Simulation summary

Task: estimate the HSE06 result for half-Heusler ZrRuSb(110) (11.1 Å film).
Answer: work function 3.86 eV

Task: estimate the r²SCAN result for a C dopant on an O site (CO) in η-carbide-type Ti3Cu3O (1 in 4).
Answer: substitution energy 3.39 eV

Task: estimate the HSE06 result for perovskite NaOsO3(100) (8.0 Å film).
Answer: density of states within about 0.4 eV of the Fermi level 0.343 states/eV per atom

Task: estimate the r2SCAN+D3(BJ) result for niobium tetrachloride (C2/m, monoclinic).
Answer: formation energy -1.58 eV per atom
In the lab, it shows a formation enthalpy of -694.5 kJ/mol (298 K).

Task: estimate the HSE06 result for MgHN(110) (Ama2, orthorhombic) (7.0 Å film).
Answer: calculated smallest direct gap 3.323 eV

Task: estimate the r²SCAN result for Zn substituting for Al in ScCu4Al (F-43m) (1 in 4).
Answer: lattice constant a 6.886 Å, mean distance from the doped site to its 16 nearest neighbours 2.879 Å and change in volume per atom -0.273 %

Task: estimate the PBEsol result for CaCu2O4 (Pmna, orthorhombic).
Answer: formation energy -1.32 eV per atom

Task: estimate the PBEsol result for a Nb dopant on a W site (NbW) (7-fold site) in MoW2O8 (Amm2, orthorhombic) (1 in 6).
Answer: substitution energy -2.10 eV

Q: What does HSE06 give for PdTl2Br2Cl4(101) (I4/mmm, tetragonal) (11.3 Å film)?
A: The electron affinity is 5.50 eV.

Task: estimate the HSE06 result for matlockite-type barium hydride chloride.
Answer: calculated band gap 4.53 eV

Task: estimate the HSE06 result for CsAuC2 (P4/mmm, tetragonal).
Answer: calculated widest gap near the Fermi level 2.878 eV and calculated gap between filled and empty levels 2.878 eV

Q: What does PBEsol+U give for a Cr dopant on a Mn site (CrMn) in lithium permanganate (Cmcm, orthorhombic) (16.7% Cr)?
A: The net spin moment of the cell is 1 μB and the largest spin moment on one atom is 0.453 μB.

Task: estimate the PBEsol result for Sb substituting for Ge (site 8 of 8) in Ge8SSe2Te5 (Pm) (1 in 16) (remark: doubtful: it relaxed to a cell whose proportions differ from the given one's by over 8%).
Answer: calculated widest gap near the Fermi level 0.245 eV and calculated gap between filled and empty levels 0.000 eV

Q: What does HSE06 give for Sr3CaCd4P6 (Cm, monoclinic)?
A: The calculated band gap is 1.07 eV.

Q: What does PBEsol give for the (110) surface of La4Ag3Cu (P4/mmm) (7.8 Å film)?
A: The surface energy is 0.89 J/m².

Q: What does vdW-DF3-opt2 give for a neutral vacancy on the Os sublattice (VOs) in B2 osmium monosilicide (32-atom cell, Si-rich)?
A: The formation energy is 1.13 eV.

Q: What does PBEsol give for Ge2Si3(110) (C2/c, monoclinic) (9.3 Å film, hydrogen-capped)?
A: The electron affinity is 3.49 eV.

Q: What does vdW-DF2 give for a substitutional K impurity at the Ti site in C15 TiCo2 (1 out of 8)?
A: The substitution energy is 3.98 eV.

Q: What does HSEsol give for LaPd4Zn7Ga (P1, triclinic) (middle pair)?
A: The density of states within about 0.4 eV of the Fermi level is 0.363 states/eV per atom.

Task: estimate the r2SCAN+rVV10 result for SrInAlTe4(100) (P4/nbm, tetragonal) (12.4 Å film).
Answer: surface energy 0.32 J/m²

Q: What does r²SCAN give for Mg substituting for Si (site 3 of 4) in SiGe (R3) (1 in 24)?
A: The substitution energy is 1.66 eV.

Q: What does r²SCAN give for a Zr dopant on a Nb site (ZrNb) in NbRu2Ni (P4/mmm, tetragonal) (1 in 8)?
A: The density of states within about 0.4 eV of the Fermi level is 0.800 states/eV per atom.

Q: What does PET-OMat-S (machine-learned potential) give for YHfSb (P4/nmm)?
A: The formation energy is -0.73 eV per atom.

Task: estimate the OFR2 result for an In dopant on a Sn site (InSn) in Mg9GaSn2 (P4/mmm, tetragonal) (1 in 8).
Answer: density of states within about 0.4 eV of the Fermi level 0.382 states/eV per atom

Q: What does PBEsol+D3 give for MgCu2GeSe4(100) (I-42m, tetragonal) (8.6 Å film) (remark: doubtful: it includes the strain energy of another functional's geometry)?
A: The surface energy is 1.14 J/m².

Task: estimate the rMS-RPBEl result for a Ba dopant on a Rb site (BaRb) in Rb2NiF5 (P4/mmm, tetragonal) (1 in 8) (remark: doubtful: it includes the strain energy of another functional's geometry).
Answer: substitution energy -3.74 eV

Q: What does PBEsol give for Re substituting for S (site 1 of 3) in V5S8 (C2/m) (1 in 16)?
A: The substitution energy is 4.00 eV.

Q: What does HSE06 give for Fr2BiF6(10-10) (P-3m1, trigonal) (11.4 Å film) (remark: doubtful: the average over energy may be far from the value at the Fermi level itself, and can even change the other way)?
A: The density of states within about 0.2 eV of the Fermi level is 0.540 states/eV per atom.

Q: What does PBEsol+D3(BJ) give for a free-standing 2D crystal of MgSn2O3 (Pmmn, orthorhombic) (1 layer)?
A: The electron affinity is 2.41 eV.

Q: What does r²SCAN give for the (110) surface of DyS (Fm-3m) (3.9 Å film) (remark: not the ground state)?
A: The density of states within about 0.2 eV of the Fermi level is 2.364 states/eV per atom, the spin polarisation near the Fermi level is -73.09 % and the largest spin moment on one atom is 4.301 μB.

Task: estimate the PBEsol result for GaAl3BAs5 (R3m, rhombohedral).
Answer: volume 21.0 Å³ per atom

Task: estimate the EAM (force field) result for ZrAu3(100) (Pmmn, orthorhombic) (12.0 Å film).
Answer: surface energy 0.99 J/m²